loss of one H atom from adsorbed HCOOH to the Mo(321) surface, leaving COOH* and H*, at a C6H6 precoverage of 1.2 per nm², 1.67 nm² cell / harmonic transition-state theory on RPBE//rev-vdW-DF2 (remark: any barrier to entering the layer is left out) / log₁₀ of the reaction probability per gas-surface collision at 300 °C, without blocking by the layer 0.0
Ru(acac)3* → Ru(CH3C(O)CHC(CH2)O)(acac)2* + H* on CO-modified Ru(0001) (CO coverage 5.7 nm⁻²), 1.59 nm² cell, acac: acetylacetonate / harmonic transition-state theory on optB88-vdW//rev-vdW-DF2 (remark: the same calculation in rev-vdW-DF2 missed its lab check on clean surfaces' barriers; any barrier to entering the layer is left out; may be too fast, as any rise to the separated fragments isn't counted) / log₁₀ of the reaction probability per gas-surface collision at 300 °C, without blocking by the layer 0.0
AlI3* dissociating to AlI2* + I* on Al/Ni-terminated NiAl(110) at 1.2 iPr-dad/nm², 1.64 nm² cell, iPr-dad: 1,4-diisopropyl-1,4-diazabutadiene / harmonic transition-state theory on RPBE//rev-vdW-DF2 (remark: an earlier saddle may be higher; may be too fast, as any rise to the separated fragments isn't counted) / log₁₀ of the reaction probability per gas-surface collision at 300 °C, without blocking by the layer -2.7
splitting of surface-bound WBr5 into adsorbed WBr4 and one bromine adatom on the silicon-terminated (112) face of tetragonal WSi2 precovered with 7.2 hydrogen atoms per square nanometer, 1.24 nm² cell / harmonic transition-state theory on RPBE//rev-vdW-DF2 (remark: the layer rearranges into a higher form than its reference, and a lower one may exist; any barrier to entering the layer is left out; may be too fast, as any rise to the separated fragments isn't counted) / log₁₀ of the reaction probability per gas-surface collision at 300 °C, without blocking by the layer -7.6
the reaction Al(CH3)2Cl* → Al(CH3)2* + Cl* on Al-terminated Al3Ta(110) precovered with 7.2 Br per nm², 1.4 nm² cell / harmonic transition-state theory on RPBE//rev-vdW-DF2 (remark: the layer has a lower arrangement that the search missed; the surface itself rearranges; counts from the reactant's rearranged layer; may include a further rebuilding of the surface; any barrier to entering the layer is left out; may be too fast, as any rise to the separated fragments isn't counted) / log₁₀ of the reaction probability per gas-surface collision at 300 °C, without blocking by the layer -13.3
loss of one H atom from adsorbed Ir(CH2CHCH2)(CO)3 to the Ir(111) surface, leaving Ir(CH2CCH2)(CO)3* and H*, at a NH precoverage of 5.6 per nm², 1.61 nm² cell / harmonic transition-state theory on RPBE//rev-vdW-DF2 (remark: the layer has a lower arrangement that the search missed; the layer rearranges into a higher form than its reference, and a lower one may exist; the search may have missed a lower arrangement of the layer; may be too fast, as any rise to the separated fragments isn't counted) / log₁₀ of the reaction probability per gas-surface collision at 300 °C, without blocking by the layer -6.8
reaction HI* → H* + I* on Si-terminated tetragonal MoSi2(112) precovered with 6.5 I per nm², 1.24 nm² cell / harmonic transition-state theory on rev-vdW-DF2 (remark: this method missed its lab check on clean surfaces' barriers; the layer has a lower arrangement that the search missed; the surface itself rearranges) / log₁₀ of the reaction probability per gas-surface collision at 300 °C, without blocking by the layer -2.2
Ti(CH3)Cl3* ⟶ Ti(CH2)Cl3* + H* on a 17.1 nm⁻² H-precovered, Al-terminated Al3Ti(110) surface, 1.4 nm² cell / harmonic transition-state theory on r2SCAN+rVV10//rev-vdW-DF2 (remark: the same calculation in rev-vdW-DF2 missed its lab check on clean surfaces' barriers; the search may have missed a lower arrangement of the layer; a lower path may have been missed; any barrier to entering the layer is left out; may be too fast, as any rise to the separated fragments isn't counted) / log₁₀ of the reaction probability per gas-surface collision at 300 °C, without blocking by the layer -5.4
reaction Co(tmeda)Cl2* → Co(tmeda)Cl* + Cl* on Si-terminated CoSi2(111) precovered with 2.7 N(CH3)2 per nm², 1.49 nm² cell, tmeda: tetramethylethylenediamine / harmonic transition-state theory on optB88-vdW//rev-vdW-DF2 (remark: the same calculation in rev-vdW-DF2 missed its lab check on clean surfaces' barriers; only an estimate, as no saddle converged; may be too fast, as any rise to the separated fragments isn't counted) / log₁₀ of the reaction probability per gas-surface collision at 300 °C, without blocking by the layer 0.0
CH3CH2OH(ads) → CH3CHOH(ads) + H(ads) on MeCp-covered Rh(111) (1.9 MeCp/nm²), 1.57 nm² cell / harmonic transition-state theory on rev-vdW-DF2 (remark: this method missed its lab check on clean surfaces' barriers; any barrier to entering the layer is left out) / log₁₀ of the reaction probability per gas-surface collision at 300 °C, without blocking by the layer -2.6
reaction Ni(CH2CHCH2)(Cp)* → Ni(CH2CHCH)(Cp)* + H* on Ni/Si-terminated NiSi(111) precovered with 2.6 N(CH3)2 per nm², 1.16 nm² cell / harmonic transition-state theory on r2SCAN+rVV10//rev-vdW-DF2 (remark: the same calculation in rev-vdW-DF2 missed its lab check on clean surfaces' barriers; the layer rearranges into a higher form than its reference, and a lower one may exist; the barrier may be too low, as DFT didn't follow the whole path; any barrier to entering the layer is left out; may be too fast, as any rise to the separated fragments isn't counted) / log₁₀ of the reaction probability per gas-surface collision at 300 °C, without blocking by the layer -2.8
H elimination from adsorbed SiH2Cl2 to adsorbed SiHCl2 on Si-terminated PtSi(011) (lattice axes b < a < c) carrying 5.1 F/nm², 1.58 nm² cell / harmonic transition-state theory on r2SCAN+rVV10//rev-vdW-DF2 (remark: the same calculation in rev-vdW-DF2 missed its lab check on clean surfaces' barriers; any barrier to entering the layer is left out) / log₁₀ of the reaction probability per gas-surface collision at 300 °C, without blocking by the layer -4.8
formation of N(CH3)2* and SiH3* from SiH3N(CH3)2* on the Si-terminated (10-12) face of NbSi2 precoated with silicon at 13.7 at./nm², 1.53 nm² cell / harmonic transition-state theory on optB88-vdW//rev-vdW-DF2 (remark: the same calculation in rev-vdW-DF2 missed its lab check on clean surfaces' barriers; the layer has a lower arrangement that the search missed; the surface itself rearranges) / log10 of the reactive sticking probability at 300 °C -2.0
SiH3CH3(ads) → CH3(ads) + SiH3(ads) on Si-terminated TiSi2(111) (C54 phase) precovered with 4.4×10¹⁴ CH3CH(CH3)O per cm², 1.36 nm² cell / harmonic transition-state theory on rev-vdW-DF2 (remark: this method missed its lab check on clean surfaces' barriers; the layer has a lower arrangement that the search missed; the surface itself rearranges; counts from the reactant's rearranged layer; the top may be too high, as its layer is in a higher form than the reactant's; the search may have missed a lower arrangement of the layer) / log₁₀ of the reaction probability per gas-surface collision at 300 °C, without blocking by the layer -20.5
the reaction Al(C2H5)3* → Al(C2H5)2* + C2H5* on Al-terminated θ-CuAl2(001) precovered with 1.1 iPr-amd per nm², 1.83 nm² cell, iPr-amd: N,N'-diisopropylacetamidinate / harmonic transition-state theory on r2SCAN+rVV10//rev-vdW-DF2 (remark: the same calculation in rev-vdW-DF2 missed its lab check on clean surfaces' barriers; no saddle was found on the path; may be too fast, as any rise to the separated fragments isn't counted) / log₁₀ of the reaction probability per gas-surface collision at 300 °C, without blocking by the layer 0.0